Relaxed structures from a DFT study of the B20 CoSi(001) / 7 atomic planes of N-terminated rock-salt TaN(111) / B20 CoSi(001) junction

They can include metastable forms and reference structures, such as a clean host or a free molecule. Learned potentials proposed many of the starting structures, and made any amorphous part.

One of the parted halves (50 Co, 48 N, 50 Si and 36 Ta atoms, net moment 1.8 μB), relaxed in r2SCAN with the first 40 atoms held:
184
Lattice="6.2043 0 0 -3.1022 15.7141 0 0 0 44" pbc="T T F"
Si 3.379 0.116 33.826
Co 2.409 2.343 33.777
Si 0.277 3.259 33.826
Co -0.693 5.486 33.777
Si 3.379 6.402 33.826
Co 2.409 8.629 33.777
Si 0.277 9.545 33.826
Co -0.693 11.771 33.777
Si 3.379 12.687 33.826
Co 2.409 14.914 33.777
Si 0.856 0.701 34.644
Si 3.958 3.843 34.644
Si 0.856 6.986 34.644
Si 3.958 10.129 34.644
Si 0.856 13.272 34.644
Co 4.858 1.687 34.688
Co 1.756 4.83 34.688
Co -1.347 7.973 34.688
Co 1.756 11.116 34.688
Co -1.346 14.259 34.688
Si 2.984 1.682 36.005
Co 0.852 2.598 35.956
Si -0.118 4.825 36.005
Co 3.954 5.741 35.956
Si 2.984 7.968 36.005
Co 0.852 8.884 35.956
Si -0.118 11.111 36.005
Co -2.251 12.027 35.956
Si 2.984 14.253 36.005
Co 0.852 15.169 35.956
Si 5.508 1.098 36.823
Si 2.405 4.241 36.823
Si -0.697 7.383 36.823
Si 2.405 10.526 36.823
Si -0.697 13.669 36.823
Co 1.505 0.111 36.867
Co 4.607 3.254 36.867
Co 1.505 6.397 36.867
Co -1.598 9.539 36.867
Co 1.505 12.682 36.867
N 1.859 7.046 17.206
N -1.3 7.058 17.237
N 3.375 9.787 17.26
N 1.843 1.835 17.431
N 4.966 1.828 17.44
N 0.295 4.361 17.361
N 3.395 4.379 17.392
N 0.267 9.751 17.369
N 1.789 12.37 17.42
N -1.282 12.394 17.471
N -2.826 14.948 17.5
N 0.238 14.927 17.497
Ta 0.286 6.205 17.962
Ta 1.875 8.752 18.098
Ta 3.362 11.452 18.169
Ta 0.33 1.001 18.311
Ta 3.434 1.021 18.306
Ta -1.325 8.716 18.289
Ta 0.251 11.422 18.281
Ta 1.913 3.63 18.368
Ta 4.924 3.654 18.365
Ta 1.826 14.121 18.359
Ta 3.409 6.207 18.463
Ta -1.257 14.092 18.566
N 0.301 7.929 19.458
N 5.037 5.347 19.573
N 1.731 5.366 19.56
N 3.282 8.202 19.556
N -1.339 10.656 19.647
N 1.846 10.67 19.639
N 4.886 0.098 19.735
N 1.857 0.164 19.73
N 0.287 2.69 19.722
N 3.356 2.663 19.687
N 0.322 13.239 19.726
N 3.285 13.213 19.785
Ta -1.377 7.108 20.691
Ta 1.849 7.162 20.773
Ta 0.318 9.671 20.935
Ta 0.284 4.688 20.957
Ta 4.98 1.802 21.068
Ta 3.319 10.006 21.076
Ta -1.282 12.439 21.101
Ta -2.859 15.125 21.14
Ta 1.705 1.719 21.186
Ta 1.697 12.491 21.165
Ta 0.01 14.819 21.241
N 0.236 11.416 21.926
N 3.388 6.323 22.017
N 0.227 6.373 22.002
N -1.339 8.863 21.99
N 1.643 3.611 22.136
N 5.044 3.644 22.104
N 1.878 8.958 22.133
N 3.39 0.993 22.232
N 3.314 11.561 22.293
N 1.78 14.185 22.391
N -1.372 14.061 22.516
N 0.288 1.053 22.583
Ta 3.338 4.495 22.563
Ta 0.333 8.081 23.245
Ta 3.294 8.132 23.371
Ta 4.846 0.244 23.527
Ta 3.386 13.138 23.586
Ta 0.236 2.934 23.752
N 1.823 7.195 24.403
N 0.284 4.704 24.513
N 3.299 4.741 24.493
N 0.435 9.713 24.511
N 3.235 9.733 24.533
N 4.838 2.047 24.612
N -1.257 7.664 24.582
N 1.584 12.494 24.625
N 1.745 2.235 24.898
N -1.679 12.094 25.044
N -2.866 14.852 25.127
N 0.309 15.12 25.071
Ta 4.96 5.846 25.163
Ta -1.241 10.039 25.444
Ta 1.827 10.749 25.447
Ta 0.017 13.149 25.532
Ta 1.76 0.358 25.583
Ta 3.533 3.037 25.625
Ta 1.739 5.743 25.661
Si 2.979 14.308 26.882
Co -2.133 12.062 27.081
Co 0.996 2.632 27.187
Co 0.771 15.153 27.199
Co 3.929 5.735 27.32
Si 3.071 7.918 27.307
Co 0.955 8.867 27.31
Si -0.096 4.852 27.363
Si 0.04 11.121 27.4
Si 3.116 1.553 27.572
Si 5.529 1.066 27.917
Si 2.405 4.222 28.033
Si -0.682 7.348 28.007
Si 2.545 10.519 27.995
Co 1.571 12.746 27.982
Si -0.769 13.654 28.038
Co 1.445 0.076 28.097
Co 4.646 3.207 28.14
Co -1.523 9.473 28.066
Co 1.554 6.418 28.229
Co 2.394 14.899 29.321
Co 2.452 8.65 29.434
Co -0.678 11.757 29.418
Si 3.39 12.681 29.354
Si 3.355 0.043 29.475
Co 2.387 2.343 29.482
Si 0.272 3.239 29.465
Co -0.694 5.488 29.451
Si 3.395 6.43 29.52
Si 0.303 9.53 29.474
Si 0.879 13.265 30.198
Si 0.807 0.692 30.264
Co 4.839 1.654 30.307
Si 3.964 3.841 30.282
Co 1.738 4.818 30.321
Si 0.842 7.004 30.311
Co -1.338 7.997 30.347
Si 3.992 10.142 30.256
Co 1.794 11.121 30.261
Co -1.385 14.256 30.276
Co 0.846 2.59 31.607
Co 3.957 5.731 31.61
Co 0.861 8.897 31.612
Si -0.094 11.115 31.627
Co -2.244 12.038 31.563
Si 2.981 14.237 31.624
Co 0.855 15.139 31.577
Si 2.985 1.66 31.657
Si -0.114 4.811 31.656
Si 2.995 7.973 31.664
Si 5.504 1.086 32.444
Si 2.417 10.535 32.439
Si -0.696 13.656 32.429
Co 1.496 0.092 32.493
Co 4.603 3.236 32.502
Si 2.406 4.235 32.455
Co 1.503 6.39 32.503
Si -0.691 7.392 32.465
Co -1.588 9.556 32.5
Co 1.506 12.678 32.478

One of the parted halves (50 Co, 48 N, 50 Si and 36 Ta atoms), relaxed in r2SCAN with the first 40 atoms held:
184
Lattice="6.2043 0 0 -3.1022 15.7141 0 0 0 44" pbc="T T F"
Co 0.514 0.257 5.185
Si -0.456 2.484 5.234
Co 3.616 3.4 5.185
Si 2.646 5.627 5.234
Co 0.514 6.543 5.185
Si -0.456 8.77 5.234
Co 3.616 9.686 5.185
Si 2.646 11.913 5.234
Co 0.514 12.829 5.185
Si -0.456 15.055 5.234
Co 4.269 0.913 6.096
Si 2.068 1.9 6.052
Co 1.167 4.056 6.096
Si 5.17 5.043 6.052
Co 4.269 7.199 6.096
Si 2.068 8.185 6.052
Co 1.167 10.341 6.096
Si -1.035 11.328 6.052
Co -1.935 13.484 6.096
Si 2.068 14.471 6.052
Co 2.071 0.002 7.364
Si -0.061 0.918 7.413
Co 5.173 3.145 7.364
Si 3.041 4.061 7.413
Co 2.071 6.288 7.364
Si -0.061 7.204 7.413
Co -1.031 9.431 7.364
Si 3.041 10.347 7.413
Co 2.071 12.573 7.364
Si -0.061 13.489 7.413
Si 3.62 1.503 8.231
Si 0.518 4.645 8.231
Si 3.62 7.788 8.231
Si 0.518 10.931 8.231
Si -2.585 14.074 8.231
Co 1.418 2.489 8.275
Co 4.52 5.632 8.275
Co 1.418 8.775 8.275
Co -1.684 11.918 8.275
Co 1.418 15.061 8.275
Co 0.51 0.254 9.551
Si -0.458 2.484 9.591
Co 3.614 3.406 9.551
Si 2.645 5.632 9.592
Co 0.517 6.556 9.551
Si -0.457 8.782 9.594
Co 3.615 9.691 9.556
Si 2.642 11.917 9.607
Co 0.511 12.828 9.556
Si -0.461 15.049 9.595
Co 4.268 0.912 10.432
Si 2.069 1.894 10.403
Co 1.165 4.062 10.441
Si 5.173 5.05 10.405
Co 4.27 7.209 10.449
Si 2.069 8.195 10.412
Si -1.034 11.33 10.409
Si 2.067 14.463 10.411
Co 1.164 10.35 10.459
Co -1.946 13.483 10.451
Co 5.181 3.162 11.708
Co 2.097 6.306 11.723
Co -1.032 9.441 11.731
Co -1.025 15.712 11.714
Si -0.073 0.918 11.784
Si 3.035 4.07 11.774
Si -0.052 7.222 11.759
Si 3.022 10.345 11.806
Co 2.05 12.571 11.758
Si -0.079 13.494 11.8
Si 3.631 1.494 12.562
Co 1.405 2.489 12.59
Si 0.53 4.642 12.584
Co 4.516 5.661 12.62
Si 3.627 7.807 12.592
Co 1.446 8.793 12.648
Si 0.52 10.942 12.616
Co -1.709 11.914 12.59
Si -2.595 14.064 12.606
Co 1.416 15.048 12.601
Co 0.55 6.537 13.84
Co 0.549 0.232 13.88
Co 3.592 3.373 13.861
Si -0.413 8.776 13.918
Si -0.433 2.509 14.042
Co 3.556 9.626 13.987
Co 0.498 12.812 13.998
Si 2.664 5.642 14.061
Si 2.602 11.908 14.086
Si -0.404 15.044 14.114
Si -1.156 11.262 14.624
Co 4.343 0.861 14.706
Si 2.089 1.804 14.667
Si 5.108 4.877 14.684
Co 4.401 7.224 14.716
Co 1.108 4.131 14.767
Co -1.983 13.458 14.765
Si 2.1 14.456 14.762
Si 2.047 8.101 14.94
Co 1.066 10.286 14.912
Ta -1.149 9.358 16.44
Ta 0.266 6.171 16.452
Ta 0.254 1.292 16.614
Ta 0.252 12.179 16.58
Ta 3.328 6.161 16.67
N 1.805 7.471 16.746
Ta 3.362 11.822 16.721
N -1.306 7.366 16.803
Ta 3.383 1.407 16.935
N 0.586 10.197 17.025
N 3.52 9.998 17.45
N -1.379 12.936 17.352
N 5.005 2.327 17.528
N 1.845 12.876 17.468
N -2.854 15.406 17.649
N 1.694 2.241 17.651
N 0.29 15.386 17.7
N 0.357 4.832 17.82
N 3.36 4.713 17.874
Ta 5.003 3.947 18.72
Ta 1.88 9.232 18.665
Ta 1.835 14.56 18.66
Ta -1.298 14.57 18.82
Ta 1.845 3.759 18.899
N 0.388 8.212 19.777
N 3.318 8.194 19.808
N 1.844 10.879 19.753
N 0.303 13.604 19.943
N 3.34 13.592 19.941
N 1.819 0.425 20.003
N -1.248 10.832 20.015
N 0.27 3.041 20.115
N 3.388 3.019 20.106
N 4.929 0.317 20.233
N 1.814 5.46 20.219
N 4.947 5.473 20.216
Ta -1.235 7.512 20.775
Ta -1.275 12.53 20.877
Ta 1.841 12.458 20.959
Ta 1.893 7.198 21.089
Ta 0.305 10.009 21.05
Ta 3.354 10.002 21.093
Ta 4.915 2.145 21.164
Ta 1.804 1.904 21.339
Ta -2.719 15.254 21.36
Ta 0.163 15.265 21.366
Ta 3.409 4.735 21.502
Ta 0.225 4.765 21.491
N 0.241 11.804 22.23
N 0.229 6.658 22.318
N -1.296 9.004 22.261
N 1.877 9.119 22.284
N 3.435 11.764 22.262
N 3.45 6.671 22.356
N -1.273 14.176 22.446
N 1.815 14.288 22.535
N 0.176 1.283 22.584
N 3.46 1.268 22.585
N 1.78 3.773 22.577
N 5.021 3.729 22.651
Ta 0.357 8.391 23.621
Ta 0.243 13.249 23.634
Ta 3.403 13.251 23.603
Ta 4.864 5.7 23.706
Ta 3.406 3.071 23.816
Ta 3.427 8.487 23.885
Ta 4.947 0.359 23.96
Ta 0.33 3.009 24.072
N -1.243 7.51 24.626
N -0.031 10.041 24.613
N 1.868 7.403 24.671
N 1.834 12.426 24.697
N -2.816 15.105 24.8
N 0.273 15.101 24.805
N 4.968 2.072 24.902
N 0.271 4.836 24.899
N 3.403 4.818 24.936
N -1.306 12.6 24.904
N 1.857 2.078 24.972
Ta 1.701 10.682 25.363
Ta 1.838 0.235 25.506
Ta 1.843 5.722 25.512
N 3.467 9.81 25.504
Ta -1.169 10.961 25.784

One of the parted halves (50 Co, 48 N, 50 Si and 36 Ta atoms), relaxed in r2SCAN with the first 40 atoms held:
184
Lattice="6.2043 0 0 -3.1022 15.7141 0 0 0 44" pbc="T T F"
Co 0.514 0.257 5.185
Si -0.456 2.484 5.234
Co 3.616 3.4 5.185
Si 2.646 5.627 5.234
Co 0.514 6.543 5.185
Si -0.456 8.77 5.234
Co 3.616 9.686 5.185
Si 2.646 11.913 5.234
Co 0.514 12.829 5.185
Si -0.456 15.055 5.234
Co 4.269 0.913 6.096
Si 2.068 1.9 6.052
Co 1.167 4.056 6.096
Si 5.17 5.043 6.052
Co 4.269 7.199 6.096
Si 2.068 8.185 6.052
Co 1.167 10.341 6.096
Si -1.035 11.328 6.052
Co -1.935 13.484 6.096
Si 2.068 14.471 6.052
Co 2.071 0.002 7.364
Si -0.061 0.918 7.413
Co 5.173 3.145 7.364
Si 3.041 4.061 7.413
Co 2.071 6.288 7.364
Si -0.061 7.204 7.413
Co -1.031 9.431 7.364
Si 3.041 10.347 7.413
Co 2.071 12.573 7.364
Si -0.061 13.489 7.413
Si 3.62 1.503 8.231
Si 0.518 4.645 8.231
Si 3.62 7.788 8.231
Si 0.518 10.931 8.231
Si -2.585 14.074 8.231
Co 1.418 2.489 8.275
Co 4.52 5.632 8.275
Co 1.418 8.775 8.275
Co -1.684 11.918 8.275
Co 1.418 15.061 8.275
Co 0.509 0.256 9.551
Si -0.458 2.484 9.593
Co 3.614 3.406 9.553
Si 2.645 5.631 9.595
Co 0.517 6.555 9.552
Si -0.457 8.78 9.594
Co 3.615 9.69 9.553
Si 2.641 11.916 9.605
Co 0.51 12.83 9.554
Si -0.461 15.051 9.594
Co 4.268 0.912 10.435
Si 2.069 1.896 10.405
Co 1.166 4.061 10.445
Si 5.173 5.049 10.408
Si 2.071 8.195 10.412
Si -1.033 11.33 10.407
Co -1.946 13.484 10.447
Si 2.065 14.464 10.41
Co 4.271 7.207 10.45
Co 1.165 10.35 10.456
Co 2.076 0.001 11.712
Co 5.181 3.161 11.713
Co 2.097 6.307 11.725
Co -1.03 9.443 11.725
Si -0.074 0.921 11.786
Si 3.035 4.069 11.781
Si -0.051 7.22 11.762
Si 3.024 10.349 11.803
Co 2.048 12.572 11.751
Si -0.082 13.494 11.8
Si 3.632 1.491 12.57
Co 1.407 2.485 12.598
Si 0.529 4.638 12.591
Co 4.517 5.658 12.627
Si 3.628 7.808 12.591
Co 1.451 8.796 12.649
Si 0.519 10.946 12.614
Co -1.708 11.911 12.586
Si -2.603 14.066 12.589
Co 1.414 15.048 12.604
Co 0.553 6.534 13.847
Co 0.554 0.228 13.882
Co 3.592 3.366 13.869
Si -0.411 8.783 13.906
Co 3.569 9.638 13.975
Co 0.497 12.819 13.999
Si -0.431 2.505 14.056
Si 2.667 5.645 14.072
Si 2.601 11.908 14.1
Si -0.403 15.045 14.109
Si -1.151 11.295 14.64
Co 4.346 0.849 14.722
Si 2.097 1.799 14.684
Si 5.098 4.876 14.701
Co 4.399 7.244 14.709
Co -1.997 13.469 14.729
Co 1.108 4.126 14.767
Si 2.105 14.449 14.77
Si 2.067 8.106 14.945
Co 1.073 10.275 14.896
Ta 0.29 6.185 16.423
Ta -1.135 9.363 16.423
Ta 0.298 1.229 16.624
Ta 0.326 12.171 16.596
Ta 3.36 6.142 16.672
N -1.292 7.366 16.786
N 1.835 7.473 16.76
Ta 3.47 11.893 16.784
Ta 3.412 1.381 16.958
N 0.613 10.197 16.989
N 3.56 10.037 17.43
N 5.05 2.309 17.505
N -1.247 12.855 17.545
N 1.904 12.897 17.47
N 1.719 2.204 17.669
N -2.776 15.371 17.724
N 0.416 4.807 17.774
N 0.316 15.372 17.772
N 3.387 4.677 17.87
Ta 5.064 3.944 18.649
Ta 1.912 9.198 18.64
Ta 1.867 14.579 18.704
Ta 1.875 3.742 18.901
Ta -1.258 14.517 18.931
N 0.335 8.28 19.636
N 1.881 10.87 19.743
N 3.386 8.202 19.775
N 0.402 13.582 19.981
N 3.348 13.575 20.015
N 1.903 0.417 20.105
N 0.25 3.027 20.051
N 3.438 2.989 20.113
N 4.952 5.571 20.138
N -1.257 10.95 20.146
N 1.82 5.47 20.211
N 4.955 0.337 20.27
Ta -1.145 7.527 20.738
Ta 1.812 7.268 20.93
Ta 0.293 10.034 20.939
Ta 3.451 9.997 20.952
Ta 1.881 12.441 20.979
Ta 4.982 2.153 21.203
Ta -1.197 12.768 21.2
Ta 1.765 2.037 21.321
Ta -2.732 15.307 21.348
Ta 0.155 4.744 21.419
Ta 3.504 4.718 21.429
Ta 0.245 15.19 21.455
N -1.254 9.031 22.297
N 1.851 9.129 22.274
N 0.275 6.59 22.444
N 0.38 11.688 22.404
N 3.331 11.72 22.404
N 3.304 6.548 22.464
N 1.756 3.951 22.64
N 1.913 14.288 22.59
N 3.482 1.225 22.657
N 0.162 1.295 22.736
N 5.046 3.687 22.688
N -1.456 14.33 22.668
Ta 4.859 5.583 23.706
Ta -1.318 10.885 23.686
Ta 0.223 13.549 23.708
Ta 3.372 3.081 23.797
Ta 0.2 8.184 23.812
Ta 3.336 8.17 23.793
Ta 1.867 0.345 23.915
Ta 1.785 10.879 23.865
Ta 1.795 5.559 24.048
Ta 3.33 13.507 24.067
Ta 4.911 0.421 24.193
Ta 0.254 2.979 24.207
N 0.236 9.98 24.621
N 3.38 9.987 24.606
N -1.314 7.465 24.723
N 1.795 7.457 24.726
N -1.297 12.499 24.718
N 1.795 12.54 24.799
N 1.845 2.121 24.86
N 0.236 4.835 24.891
N 3.358 4.831 24.88
N 0.272 15.177 24.911
N 4.9 2.148 25.032
N -2.829 15.218 24.97

One of the parted halves (50 Co, 48 N, 50 Si and 36 Ta atoms, net moment 0.8 μB), relaxed in r2SCAN with the first 40 atoms held:
184
Lattice="6.2043 0 0 -3.1022 15.7141 0 0 0 44" pbc="T T F"
Co 0.514 0.257 5.185
Si -0.456 2.484 5.234
Co 3.616 3.4 5.185
Si 2.646 5.627 5.234
Co 0.514 6.543 5.185
Si -0.456 8.77 5.234
Co 3.616 9.686 5.185
Si 2.646 11.913 5.234
Co 0.514 12.829 5.185
Si -0.456 15.055 5.234
Co 4.269 0.913 6.096
Si 2.068 1.9 6.052
Co 1.167 4.056 6.096
Si 5.17 5.043 6.052
Co 4.269 7.199 6.096
Si 2.068 8.185 6.052
Co 1.167 10.341 6.096
Si -1.035 11.328 6.052
Co -1.935 13.484 6.096
Si 2.068 14.471 6.052
Co 2.071 0.002 7.364
Si -0.061 0.918 7.413
Co 5.173 3.145 7.364
Si 3.041 4.061 7.413
Co 2.071 6.288 7.364
Si -0.061 7.204 7.413
Co -1.031 9.431 7.364
Si 3.041 10.347 7.413
Co 2.071 12.573 7.364
Si -0.061 13.489 7.413
Si 3.62 1.503 8.231
Si 0.518 4.645 8.231
Si 3.62 7.788 8.231
Si 0.518 10.931 8.231
Si -2.585 14.074 8.231
Co 1.418 2.489 8.275
Co 4.52 5.632 8.275
Co 1.418 8.775 8.275
Co -1.684 11.918 8.275
Co 1.418 15.061 8.275
Co 0.51 0.252 9.553
Si -0.454 2.478 9.603
Co 3.617 3.401 9.551
Si 2.647 5.627 9.609
Co 0.516 6.551 9.555
Si -0.452 8.776 9.617
Co 3.622 9.684 9.558
Si 2.647 11.905 9.621
Co 0.513 12.817 9.559
Si -0.456 15.043 9.598
Co 4.273 0.912 10.448
Si 2.071 1.891 10.407
Si 5.174 5.049 10.412
Si 2.075 8.192 10.417
Si -1.027 11.322 10.422
Co -1.935 13.475 10.449
Si 2.069 14.452 10.41
Co 1.164 4.054 10.461
Co 4.273 7.192 10.473
Co 1.174 10.339 10.473
Co 2.084 0.001 11.716
Co 5.183 3.181 11.728
Co 2.093 6.32 11.737
Si -0.068 0.916 11.787
Si 3.032 4.066 11.78
Si -0.051 7.22 11.782
Co -1.029 9.446 11.755
Si 3.032 10.339 11.827
Co 2.056 12.557 11.762
Si -0.075 13.486 11.804
Si 3.632 1.487 12.58
Co 1.41 2.478 12.602
Si 0.541 4.639 12.612
Si 3.639 7.793 12.62
Si 0.524 10.942 12.632
Co -1.713 11.923 12.631
Si -2.601 14.071 12.575
Co 1.419 15.05 12.594
Co 4.5 5.631 12.664
Co 1.465 8.779 12.673
Co 0.554 0.212 13.884
Co 3.61 3.373 13.865
Co 0.576 6.537 13.871
Si -0.397 8.78 13.942
Co 3.582 9.599 14.016
Co 0.486 12.817 14.006
Si -0.421 2.489 14.078
Si 2.604 11.898 14.145
Si -0.393 15.061 14.104
Si 2.684 5.639 14.219
Co 4.343 0.852 14.727
Si 2.094 1.805 14.697
Si 5.145 4.855 14.714
Si -1.152 11.286 14.675
Co 1.116 4.09 14.766
Co 4.443 7.181 14.771
Co -1.978 13.48 14.762
Si 2.076 14.451 14.76
Co 1.083 10.289 14.918
Si 2.061 8.127 14.981
Ta 0.333 6.207 16.446
Ta -1.091 9.378 16.468
Ta 0.304 1.273 16.649
Ta 0.329 12.21 16.611
Ta 3.382 6.268 16.813
N 1.837 7.542 16.826
Ta 3.473 11.883 16.826
N -1.209 7.405 16.893
Ta 3.421 1.4 16.967
N 0.639 10.246 17.023
N 5.049 2.332 17.52
N 3.597 10.041 17.477
N 1.914 12.933 17.472
N -1.25 12.88 17.56
N 1.738 2.238 17.673
N -2.764 15.398 17.73
N 0.372 4.827 17.786
N 0.325 15.392 17.784
N 3.407 4.694 17.86
Ta 5.052 3.938 18.737
Ta 1.923 9.226 18.669
Ta 1.879 14.611 18.722
Ta 1.865 3.797 18.887
Ta -1.252 14.547 18.946
N 0.344 8.312 19.662
N 3.396 8.224 19.809
N 1.895 10.905 19.768
N 0.41 13.612 19.999
N 3.359 13.602 20.029
N 1.915 0.45 20.119
N 0.276 3.039 20.051
N 3.433 3.019 20.128
N 1.831 5.504 20.216
N 4.953 5.606 20.151
N -1.246 10.978 20.168
N 4.967 0.363 20.283
Ta -1.125 7.551 20.77
Ta 1.819 7.299 20.953
Ta 3.462 10.026 20.975
Ta 0.306 10.065 20.963
Ta 1.898 12.476 21
Ta 5.005 2.177 21.218
Ta -1.189 12.795 21.219
Ta 1.758 2.091 21.311
Ta 3.512 4.746 21.445
Ta 0.17 4.769 21.43
Ta -2.716 15.336 21.362
Ta 0.253 15.216 21.478
N -1.244 9.067 22.323
N 1.861 9.16 22.297
N 0.389 11.719 22.426
N 3.341 11.749 22.428
N 0.278 6.62 22.46
N 3.311 6.577 22.48
N 1.764 3.978 22.649
N 1.925 14.323 22.608
N 0.181 1.318 22.746
N 3.48 1.253 22.667
N 5.055 3.715 22.701
N -1.451 14.356 22.686
Ta 4.863 5.61 23.724
Ta -1.311 10.912 23.714
Ta 0.233 13.574 23.712
Ta 3.374 3.11 23.805
Ta 0.206 8.212 23.832
Ta 3.342 8.198 23.812
Ta 1.883 0.36 23.946
Ta 1.794 10.908 23.888
Ta 1.799 5.585 24.052
Ta 3.34 13.532 24.086
Ta 4.922 0.447 24.21
Ta 0.261 3.006 24.216
N 0.246 10.008 24.644
N 3.387 10.014 24.631
N -1.305 7.489 24.74
N 1.803 7.483 24.743
N -1.289 12.529 24.74
N 1.806 12.569 24.819
N 1.851 2.148 24.871
N 0.244 4.861 24.902
N 3.364 4.86 24.892
N 0.284 15.208 24.933
N 4.906 2.175 25.04
N -2.82 15.249 24.989

One of the parted halves (50 Co and 50 Si atoms), relaxed in r2SCAN with the first 40 atoms held:
100
Lattice="6.2043 0 0 -3.1022 15.7141 0 0 0 44" pbc="T T F"
Si 3.379 0.116 33.826
Co 2.409 2.343 33.777
Si 0.277 3.259 33.826
Co -0.693 5.486 33.777
Si 3.379 6.402 33.826
Co 2.409 8.629 33.777
Si 0.277 9.545 33.826
Co -0.693 11.771 33.777
Si 3.379 12.687 33.826
Co 2.409 14.914 33.777
Si 0.856 0.701 34.644
Si 3.958 3.843 34.644
Si 0.856 6.986 34.644
Si 3.958 10.129 34.644
Si 0.856 13.272 34.644
Co 4.858 1.687 34.688
Co 1.756 4.83 34.688
Co -1.347 7.973 34.688
Co 1.756 11.116 34.688
Co -1.346 14.259 34.688
Si 2.984 1.682 36.005
Co 0.852 2.598 35.956
Si -0.118 4.825 36.005
Co 3.954 5.741 35.956
Si 2.984 7.968 36.005
Co 0.852 8.884 35.956
Si -0.118 11.111 36.005
Co -2.251 12.027 35.956
Si 2.984 14.253 36.005
Co 0.852 15.169 35.956
Si 5.508 1.098 36.823
Si 2.405 4.241 36.823
Si -0.697 7.383 36.823
Si 2.405 10.526 36.823
Si -0.697 13.669 36.823
Co 1.505 0.111 36.867
Co 4.607 3.254 36.867
Co 1.505 6.397 36.867
Co -1.598 9.539 36.867
Co 1.505 12.682 36.867
Si 3.031 1.584 27.349
Si -0.071 4.726 27.349
Si 3.031 7.869 27.349
Si -0.071 11.012 27.349
Si 3.031 14.155 27.349
Co 0.904 2.598 27.392
Co 4.006 5.741 27.392
Co 0.904 8.884 27.391
Co -2.198 12.026 27.391
Co 0.904 15.169 27.392
Si 5.513 1.077 27.955
Si 2.411 4.22 27.955
Si -0.691 7.362 27.955
Si 2.411 10.505 27.955
Si -0.691 13.648 27.955
Co 1.479 0.072 28.165
Co 4.582 3.215 28.166
Co 1.479 6.358 28.165
Co -1.623 9.5 28.165
Co 1.479 12.643 28.165
Si 3.38 0.108 29.466
Co 2.428 2.333 29.452
Si 0.278 3.251 29.466
Co -0.674 5.476 29.452
Si 3.38 6.394 29.466
Co 2.428 8.619 29.452
Si 0.278 9.537 29.466
Co -0.674 11.762 29.452
Si 3.38 12.679 29.466
Co 2.428 14.905 29.452
Si 0.849 0.707 30.268
Co 4.848 1.681 30.324
Si 3.951 3.85 30.268
Co 1.746 4.824 30.324
Si 0.849 6.993 30.268
Co -1.356 7.967 30.324
Si 3.951 10.136 30.268
Co 1.746 11.109 30.324
Si 0.849 13.279 30.268
Co -1.356 14.252 30.324
Si 2.983 1.678 31.65
Co 0.848 2.599 31.606
Co 3.95 5.742 31.606
Si 2.983 7.964 31.65
Co 0.848 8.885 31.606
Si -0.119 11.106 31.65
Co -2.254 12.028 31.606
Si 2.983 14.249 31.65
Co 0.848 15.171 31.606
Si -0.119 4.821 31.65
Co 1.5 0.112 32.503
Si 5.504 1.1 32.458
Co 4.602 3.255 32.503
Si 2.402 4.242 32.458
Co 1.5 6.398 32.503
Si -0.7 7.385 32.458
Co -1.602 9.54 32.503
Si 2.402 10.528 32.458
Co 1.5 12.683 32.503
Si -0.7 13.671 32.458

One of the parted halves (50 Co and 50 Si atoms, net moment 2 μB), relaxed in r2SCAN with the first 40 atoms held:
100
Lattice="6.2043 0 0 -3.1022 15.7141 0 0 0 44" pbc="T T F"
Si 3.379 0.116 33.826
Co 2.409 2.343 33.777
Si 0.277 3.259 33.826
Co -0.693 5.486 33.777
Si 3.379 6.402 33.826
Co 2.409 8.629 33.777
Si 0.277 9.545 33.826
Co -0.693 11.771 33.777
Si 3.379 12.687 33.826
Co 2.409 14.914 33.777
Si 0.856 0.701 34.644
Si 3.958 3.843 34.644
Si 0.856 6.986 34.644
Si 3.958 10.129 34.644
Si 0.856 13.272 34.644
Co 4.858 1.687 34.688
Co 1.756 4.83 34.688
Co -1.347 7.973 34.688
Co 1.756 11.116 34.688
Co -1.346 14.259 34.688
Si 2.984 1.682 36.005
Co 0.852 2.598 35.956
Si -0.118 4.825 36.005
Co 3.954 5.741 35.956
Si 2.984 7.968 36.005
Co 0.852 8.884 35.956
Si -0.118 11.111 36.005
Co -2.251 12.027 35.956
Si 2.984 14.253 36.005
Co 0.852 15.169 35.956
Si 5.508 1.098 36.823
Si 2.405 4.241 36.823
Si -0.697 7.383 36.823
Si 2.405 10.526 36.823
Si -0.697 13.669 36.823
Co 1.505 0.111 36.867
Co 4.607 3.254 36.867
Co 1.505 6.397 36.867
Co -1.598 9.539 36.867
Co 1.505 12.682 36.867
Si 3.019 1.603 27.279
Co 0.904 2.583 27.333
Si -0.083 4.741 27.282
Co 4.007 5.727 27.331
Si 3.02 7.885 27.281
Co 0.903 8.871 27.328
Si -0.086 11.031 27.284
Co -2.204 12.005 27.324
Si 3.034 14.167 27.29
Co 0.903 15.152 27.326
Si 5.506 1.057 27.889
Si 2.409 4.197 27.893
Si -0.694 7.339 27.891
Si 2.404 10.482 27.884
Si -0.699 13.624 27.873
Co 1.513 0.064 28.156
Co 4.61 3.212 28.153
Co 1.507 6.354 28.152
Co -1.594 9.497 28.157
Co 1.493 12.64 28.158
Si 3.387 0.121 29.444
Co 2.438 2.345 29.431
Si 0.287 3.263 29.442
Co -0.663 5.489 29.432
Si 3.389 6.403 29.44
Co 2.436 8.632 29.431
Si 0.288 9.543 29.439
Co -0.673 11.792 29.44
Si 3.379 12.697 29.427
Co 2.431 14.92 29.422
Si 0.858 0.716 30.244
Si 3.962 3.856 30.248
Si 0.86 6.998 30.248
Si 3.955 10.134 30.245
Si 0.859 13.298 30.247
Co 4.846 1.687 30.311
Co 1.745 4.834 30.317
Co -1.36 7.977 30.317
Co 1.735 11.131 30.318
Co -1.366 14.242 30.316
Si 2.987 1.681 31.645
Co 0.854 2.595 31.586
Si -0.116 4.82 31.642
Co 3.95 5.737 31.587
Si 2.983 7.959 31.64
Co 0.845 8.883 31.588
Si -0.115 11.103 31.646
Co -2.26 12.021 31.563
Si 2.983 14.263 31.636
Co 0.853 15.171 31.593
Si 5.51 1.102 32.447
Si -0.694 7.379 32.448
Si 2.405 10.518 32.448
Si -0.69 13.674 32.45
Co 1.502 0.106 32.494
Co 4.613 3.256 32.495
Si 2.408 4.239 32.455
Co 1.509 6.397 32.495
Co -1.595 9.537 32.493
Co 1.523 12.675 32.493
